DFT results

Formula	Symmetry	Case	Method	Remark	Result
cubic Y2O3	Ia-3	Hf on Y's site next to interstitial O, charge +1, C1 symmetry, local vibrational mode: the only one, mainly a stretch of O-O	r2SCAN	its lab check passed, but had no case like this	ω_harm 915 cm⁻¹; ¹⁸O-labelled mode wavenumber in the harmonic approximation (label replacing the ¹⁶O of the defect) 891 cm⁻¹; harmonic vibrational frequency with one ¹⁶O atom 1.48 Å from the defect's O replaced by ¹⁸O 888 cm⁻¹
α-cristobalite SiO2(101) surface with 4.9 single silanol groups per nm²	-	band of the Si-O stretch of OH bonded to Si (mixed with the motion of the slab's own bonds; bend of OH bonded to Si; 7 modes per cell) at the reacting site after the step O-H* + RuCpEt(CO)2 → O-Ru(C5H5)(CO)2* + C2H6, 1.6 nm² cell	r2SCAN+rVV10	such values missed their lab check in r2SCAN+rVV10; the product may have lower forms	intensity-weighted centroid of the harmonic frequencies 923 cm⁻¹; harmonic band position after H → D exchange 893 cm⁻¹
polar orthorhombic hafnium oxide	Pca21, orthorhombic	Al substitutional on Hf next to a H interstitial defect (Al(Hf)–H(i)), charge 0, C1 symmetry, local vibrational mode: the 2nd highest of 2, a bend or wag of H across its bond to O	RPBE at r2SCAN's lattice	-	ω_harm 1109 cm⁻¹
amorphous InGaZnO4 with 6.9 OH per nm²	-	band of the bend of OH bonded to Ga and In (mixed with the Si-O stretch of O bonded to Ga and Si; the higher in wavenumber of 2 such; one mode per cell) at the reacting site after the step O-SiH2(NHtBu)* + H2O → O-SiH2(OH)* + tBuNH2 (earlier: SiH2(NHtBu)2 binds at O-H and loses NHtBu as tBuNH2), 1.2 nm² cell	rev-vdW-DF2	such values missed their lab check in r2SCAN+rVV10; one small patch, and a learned potential made the glass; the product may have lower forms	harmonic vibrational wavenumber ν̃ 959 cm⁻¹
p(2×2)-O on Ru(0001) at a quarter monolayer in hcp hollows	-	band of the rock of CH3 bonded to N (mixed with the antisymmetric N-C stretch of CH3 bonded to N; the 2nd highest in wavenumber of 3 such; 12 modes per cell) at the reacting site after the step Hf(NMe2)4 → Hf(NMe2)3* + NMe2*, 1.0 nm² cell	PBEsol	such values missed their lab check in r2SCAN+rVV10; the product may have lower forms	intensity-weighted centroid of the harmonic frequencies 1074 cm⁻¹
wurtzite gallium nitride	-	F interstitial defect next to a F interstitial defect (F(i)–F(i)), charge -1, Cs symmetry, local vibrational mode: the highest of 4 found about its light atoms, in a phonon gap	HSE06 at r2SCAN's lattice	its lab check passed, but had no case like this	ω_harm 494 cm⁻¹
clean (100) face of germanium with p(2×2)-ordered buckled dimers	-	band of the Mo-O stretch of O bonded to Mo (one mode per cell) at the reacting site after the step MoO2Cl2 → MoO2Cl* + Cl*, 1.3 nm² cell	PBEsol	the product may have lower forms	harmonic vibrational wavenumber ν̃ 962 cm⁻¹
θ-alumina	-	Hf substitutional on Al next to a H interstitial defect (Hf(Al)–H(i)), charge 0, Cs symmetry, local vibrational mode: the 2nd highest of 3	PBEsol at r2SCAN's lattice	-	harmonic vibrational frequency (100-site supercell, single k-point) 1430 cm⁻¹
clean (110) surface of molybdenum	-	gain peak (mostly the C-C stretch of CH bonded to two C and Mo) in the infrared difference spectrum (after less before, reacting groups only, field normal to the surface, 20 cm-1 line width) of the step aniline → NHPh* + H* (aniline dissociates at a bond to H), 1.1 nm² cell	r2SCAN+rVV10	such values missed their lab check in r2SCAN+rVV10; the product may have lower forms	harmonic vibrational wavenumber ν̃ 1432 cm⁻¹
zinc-blende gallium phosphide	F-43m, cubic	N substitutional on P next to a S substitutional on P (N(P)–S(P)), charge +1, Cs symmetry, local vibrational mode: the 2nd highest of 3	r2SCAN	-	ω_harm 477 cm⁻¹; harmonic vibrational frequency (64-site supercell, single k-point) 485 cm⁻¹; harmonic frequency ω with nitrogen-15 substituted for the defect's nitrogen-14 atom 463 cm⁻¹
cubic indium phosphide	F-43m, cubic	C substitutional on P next to a Si substitutional on In (C(P)–Si(In)), charge 0, C3v symmetry, local vibrational mode: the 2nd highest of 6 found about its light atoms, 2-fold degenerate	RPBE at r2SCAN's lattice	further local modes may be missing	harmonic vibrational frequency (64-site supercell, single k-point) 479 cm⁻¹
m-zirconia	-	Ca substitutional on Zr next to a N substitutional on O (Ca(Zr)–N(O)), charge +3, at a 3-fold site of O, C1 symmetry, local vibrational mode: the highest of 3, mainly a stretch of O-N	HSE06 at r2SCAN's lattice	its lab check passed, but had no case like this; the structure may be metastable in r2SCAN	ω_harm 1504 cm⁻¹
Ir(111), with a quarter layer of O in fcc hollows (2×2)	-	band of the skeletal bend at CH bonded to two C and Ru (mixed with the antisymmetric Ru-C stretch of CH bonded to two C and Ru; skeletal bend at C bonded to two C, Ir and Ru; the lower in wavenumber of 2 such; 4 modes per cell) at the reacting site after the step RuCp2 → C10H9Ru* + H* (RuCp2 dissociates at a C-H bond of a ring), 1.0 nm² cell	r2SCAN+rVV10	such values missed their lab check in r2SCAN+rVV10; the product may have lower forms	intensity-weighted centroid of the harmonic frequencies 588 cm⁻¹; harmonic band position after H → D exchange 530 cm⁻¹
NH2/NH-terminated β-Si3N4(0001) (6.0 NH2 nm⁻², 6.0 NH nm⁻²)	-	band of the scissor of NH2 bonded to Si (mixed with the scissor of NH2 bonded to Hf; one mode per cell) at the reacting site before the step N-Hf(NH2)(NMe2)2* + NH3 → N-Hf(NH2)2(NMe2)* + HNMe2 (earlier: Hf(NMe2)4 binds at N-H and loses NMe2 as HNMe2, then NH3 replaces the grafted group's NMe2 with NH2, releasing HNMe2), 1.5 nm² cell	rev-vdW-DF2	such values missed their lab check in r2SCAN+rVV10	harmonic vibrational wavenumber ν̃ 1499 cm⁻¹
4H-silicon carbide	P63mc, hexagonal	P substitutional on Si next to a vanadium substitutional on Si, 4H polytype, charge +1, C1 symmetry, local vibrational mode: the only one, mostly of atoms other than the defect's P, in a phonon gap	RPBE at r2SCAN's lattice	its lab check passed, but had no case like this	ω_harm 677 cm⁻¹
CuAu-I ordered In0.5Ga0.5As	-	S substitutional on As next to a Ga monovacancy (S(As)–V(Ga)), In and Ga in alternate (001) planes (the real alloy is mostly random), charge -2, Cs symmetry, local vibrational mode: the highest of 2, mainly a stretch of Ga-S	HSE06 at r2SCAN's lattice	-	harmonic vibrational frequency (64-site supercell, single k-point) 290 cm⁻¹
α-quartz GeO2	P3121	N on O's site next to interstitial H, charge +1, C1 symmetry, local vibrational mode: the highest of 3, mainly a stretch of N-H	RPBE at r2SCAN's lattice	-	ω_harm 3228 cm⁻¹
ZrSiO4	I41/amd	P on Si's site next to interstitial H, charge 0, Cs symmetry, local vibrational mode: the 3rd highest of 5, a bend or wag of H across its bond to P	HSE06 at r2SCAN's lattice	may lie within the host's longitudinal optical band	ω_harm 1131 cm⁻¹
(NH2 + H)/AlN(10-10) at full coverage (one NH2 atop each surface Al, one H atop each surface N)	-	band of the bend of NH bonded to Al and Hf (mixed with the Al-N stretch of NH2 bonded to Al; the higher in wavenumber of 2 such; one mode per cell) at the reacting site after the step N-H* + N-Hf(NH2)3* → (N)2Hf(NH2)2* + NH3 (earlier: HfCl4 binds at N-H and loses Cl as HCl, then NH3 replaces the grafted group's Cl with NH2, releasing HCl (three times)), 0.9 nm² cell	rev-vdW-DF2	the product may have lower forms	harmonic vibrational wavenumber ν̃ 702 cm⁻¹
H–Si(100)(2×1) with one Si–H bond per dimer atom	-	band of the N-C stretch of CH3 bonded to N (one mode per cell) at the reacting site after the step Si-H* + Hf(NEtMe)4 → Si-NEtMe* + HfH(NEtMe)3, 1.2 nm² cell	r2SCAN+rVV10	the product may have lower forms	harmonic vibrational wavenumber ν̃ 1017 cm⁻¹
wurtzite beryllium oxide	P63mc, hexagonal	F substitutional on O next to a H interstitial defect (F(O)–H(i)), charge 0, Cs symmetry, local vibrational mode: the highest of 3, an asymmetric Be-H-Be stretch	PBEsol at r2SCAN's lattice	rough, as the stretch pulls hard on its neighbours	ω_harm 2398 cm⁻¹
C	Fd-3m	Sn on C's site next to interstitial C, charge +1, Cs symmetry, local vibrational mode: the 3rd highest of 4 found about its light atoms, mostly of atoms other than the defect's C	r2SCAN	the defect has a further local mode, which wasn't calculated	ω_harm 1412 cm⁻¹
ordered Hf0.5Zr0.5O2	Pc, monoclinic	C substitutional on O next to an Y substitutional on Hf (C(O)–Y(Hf)), polar orthorhombic phase, Hf and Zr in alternate (001) planes, charge -1, at a 4-fold site of O, C1 symmetry, local vibrational mode: the only one, an asymmetric Zr-C-Hf stretch	PBEsol at r2SCAN's lattice	its lab check passed, but had no case like this	ω_harm 824 cm⁻¹
hexagonal lanthanum oxide	-	Y substitutional on La next to interstitial O (Y(La)–O(i)), charge 0, at a 6-fold site of O, C1 symmetry, local vibrational mode: the only one, mainly a stretch of O-O	RPBE at r2SCAN's lattice	its lab check passed, but had no case like this	ω_harm 880 cm⁻¹